Calculated properties

Q: What does r2SCAN+rVV10 give for C20H16Cu2N4O21V8 [No. 2]?
A: The effective mass of holes at 5° to the c-axis is 1.9 m₀ and the effective mass of holes at 12° to the a-axis is 2.5 m₀.